Simulation summary

r2SCAN predicts that Sc6Ni2Al [Immm] has a nearest-neighbour Ni–Ni distance of 2.33 Å, a dNN(Sc–Ni) of 2.53 Å and a dNN(Sc–Al) of 2.83 Å.
r2SCAN+rVV10 predicts that Bi2Sn5S8 [P-3m1] has a dNN(Bi–S) of 2.73 Å and a dNN(Sn–S) of 2.87 Å.
r2SCAN gives monoclinic AgFeY3 [#11] a nearest-neighbour Fe–Fe distance of 2.39 Å, a dNN(Y–Fe) of 2.92 Å and a dNN(Y–Ag) of 2.98 Å.
r2SCAN+rVV10 gives triclinic CH8N10 [#2] a dNN(H–N) of 1.01 Å, a nearest-neighbour N–N distance of 1.31 Å and a dNN(C–N) of 1.33 Å.
r2SCAN gives rhombohedral Cu3Ir2 [#166] a nearest-neighbour Cu–Cu distance of 2.50 Å and a dNN(Ir–Cu) of 2.63 Å.
r2SCAN gives orthorhombic AuCu14Mn [#38] a nearest-neighbour Cu–Cu distance of 2.49 Å, a dNN(Cu–Au) of 2.57 Å and a dNN(Mn–Cu) of 2.57 Å.
r2SCAN gives Ca2PbCuF8 [P-1] a dNN(Cu–F) of 1.88 Å, a dNN(Ca–F) of 2.25 Å and a dNN(Pb–F) of 2.41 Å.
r2SCAN predicts that Ta4NbW4 [I4/mmm] has a nearest-neighbour W–W distance of 2.74 Å and a dNN(Ta–Nb) of 2.80 Å.